DFT results

## YBiTe₃ (R3̄m)
r2SCAN+rVV10 results
D_calc: 6.46 g/cm3
energy relative to the most stable decomposition products: 43 meV/atom
cohesive energy (E_coh): 3.82 eV/atom
lab value: YBiTe3 (Bi2Te2S type, R-3m): density 6.78 g/cm³ (directly measured density)

## LaNi2GaGe (I4mm)
DFT (r2SCAN) results
D_calc: 7.56 g/cm3
cohesive energy (E_coh): 4.62 eV/atom
DOS at the Fermi level: 0.874 per eV per atom

## RuIrCu₂Zn₄ (Amm2)
DFT (r2SCAN) results
D_calc: 10.93 g/cm3
energy relative to the most stable decomposition products: 23 meV/atom
cohesive energy (E_coh): 3.53 eV/atom
DOS at the Fermi level: 0.33 per eV per atom

## SrCrTeO₆ (C2)
r2SCAN+U+rVV10 results
D_calc: 4.99 g/cm3
energy relative to the most stable decomposition products: 16 meV/atom

## K₂V(BO₃)₂ (R3̄m)
r2SCAN+rVV10 results
D_calc: 3.28 g/cm3
energy relative to the most stable decomposition products: 38 meV/atom
cohesive energy (E_coh): 5.86 eV/atom

## KMgScSe3 (R3m)
r2SCAN+rVV10 results
D_calc: 3.69 g/cm3
energy relative to the most stable decomposition products: 28 meV/atom
cohesive energy (E_coh): 4.23 eV/atom

## La₃Y₂Pb₃ (P6₃/mcm)
DFT (r2SCAN) results
D_calc: 7.63 g/cm3
energy relative to the most stable decomposition products: 11 meV/atom
cohesive energy (E_coh): 4.30 eV/atom
DOS at the Fermi level: 0.57 per eV per atom

## Ba₃CeNiO₆ (R3̄c)
DFT (r2SCAN) results
D_calc: 6.56 g/cm3
energy relative to the most stable decomposition products: 17 meV/atom
cohesive energy (E_coh): 5.69 eV/atom

## Hf₄ZrSn₂Sb₂ (Cmcm)
r2SCAN+rVV10 results
D_calc: 11.04 g/cm3
energy relative to the most stable decomposition products: 15 meV/atom
cohesive energy (E_coh): 5.61 eV/atom
DOS at the Fermi level: 0.32 per eV per atom

## Bi₂CuO₄Br (C2/m)
r2SCAN+rVV10 results
D_calc: 7.90 g/cm3
energy relative to the most stable decomposition products: 49 meV/atom
cohesive energy (E_coh): 3.85 eV/atom

## Ni₅Zr₃Te₆ (P1)
r2SCAN+rVV10 results
D_calc: 7.07 g/cm3
energy relative to the most stable decomposition products: 7 meV/atom
cohesive energy (E_coh): 4.80 eV/atom

## MnV₂O₆ (C2/m)
r2SCAN+U results
D_calc: 2.49 g/cm3
energy relative to the most stable decomposition products: 58 meV/atom

## NaY₂NbO₆ (P2₁/c)
DFT (r2SCAN) results
D_calc: 5.10 g/cm3
energy relative to the most stable decomposition products: 41 meV/atom
cohesive energy (E_coh): 6.57 eV/atom

## ZrIrSn (P6̄2m)
DFT (r2SCAN) results
D_calc: 11.55 g/cm3
energy relative to the most stable decomposition products: 18 meV/atom
cohesive energy (E_coh): 6.17 eV/atom
DOS at the Fermi level: 0.15 per eV per atom

## HgTiO3 (R-3c)
DFT-LDA results
D_calc: 8.96 g/cm3

## CaRu₃B₂ (P6/mmm)
DFT (r2SCAN) results
D_calc: 7.66 g/cm3
energy relative to the most stable decomposition products: 59 meV/atom
cohesive energy (E_coh): 5.84 eV/atom
DOS at the Fermi level: 0.68 per eV per atom

## LiIrSn₄ (I4/mcm)
DFT (PBE) results
D_calc: 8.70 g/cm3
energy relative to the most stable decomposition products: -41 meV/atom
cohesive energy (E_coh): 3.90 eV/atom
DOS at the Fermi level: 0.24 per eV per atom

## BaReO₃ (Pm3̄m)
DFT (r2SCAN) results
D_calc: 9.33 g/cm3
energy relative to the most stable decomposition products: 29 meV/atom
cohesive energy (E_coh): 5.89 eV/atom

## FeIrO₄ (P2₁/c)
r2SCAN+U results
D_calc: 8.16 g/cm3
DOS at the Fermi level: 0.237 per eV per atom

## Mg₃O(CN₂)₂ (P3̄m1)
DFT (r2SCAN) results
D_calc: 2.71 g/cm3
energy relative to the most stable decomposition products: 29 meV/atom
cohesive energy (E_coh): 5.40 eV/atom

## Ba₂CuO₂Cl₂ (I4/mmm)
DFT (r2SCAN) results
D_calc: 5.24 g/cm3
energy relative to the most stable decomposition products: 9 meV/atom
cohesive energy (E_coh): 4.67 eV/atom

## TlFeBr₃ (Immm)
DFT (r2SCAN) results
D_calc: 4.45 g/cm3
cohesive energy (E_coh): 2.94 eV/atom

## natroxalate (Na₂C₂O₄)
DFT (r2SCAN) results
D_calc: 2.39 g/cm3
energy relative to the most stable decomposition products: 13 meV/atom
cohesive energy (E_coh): 5.24 eV/atom

## BaHfS₃ (P6₃/mmc)
r2SCAN+rVV10 results
D_calc: 5.48 g/cm3
energy relative to the most stable decomposition products: 65 meV/atom
cohesive energy (E_coh): 5.73 eV/atom

## PrMnO₃ (Pnma)
r2SCAN+U results
D_calc: 6.63 g/cm3
DOS at the Fermi level: 0.034 per eV per atom

## Nb₂FeP₃ (R3̄c)
DFT (PBE) results
D_calc: 6.16 g/cm3
energy relative to the most stable decomposition products: 281 meV/atom
cohesive energy (E_coh): 5.51 eV/atom
DOS at the Fermi level: 0.78 per eV per atom

## Ir₃Sn (Pm3̄m)
DFT (PBE) results
D_calc: 18.25 g/cm3
cohesive energy (E_coh): 6.22 eV/atom
DOS at the Fermi level: 1.15 per eV per atom

## Ba5In2Sb (I4/mcm)
r2SCAN+rVV10 results
D_calc: 5.13 g/cm3
cohesive energy (E_coh): 3.12 eV/atom
DOS at the Fermi level: 0.723 per eV per atom

## LaSF (P4/nmm)
r2SCAN+rVV10 results
D_calc: 5.57 g/cm3
energy relative to the most stable decomposition products: -49 meV/atom
cohesive energy (E_coh): 6.23 eV/atom
lab value: density 5.54 g/cm³ (tetragonal PbFCl type, 298 K, directly measured, not X-ray)

## Rb₂KInF₆ (P4₂/mmc)
DFT (r2SCAN) results
D_calc: 3.12 g/cm3
energy relative to the most stable decomposition products: 93 meV/atom
cohesive energy (E_coh): 3.91 eV/atom

## PaUPt2 (F-43m)
DFT (r2SCAN) results
D_calc: 18.75 g/cm3
energy relative to the most stable decomposition products: 37 meV/atom
cohesive energy (E_coh): 6.67 eV/atom
DOS at the Fermi level: 0.67 per eV per atom

## YNi₂B₂C (I4/mmm)
DFT (r2SCAN) results
D_calc: 6.18 g/cm3
energy relative to the most stable decomposition products: -29 meV/atom
cohesive energy (E_coh): 6.13 eV/atom
DOS at the Fermi level: 0.55 per eV per atom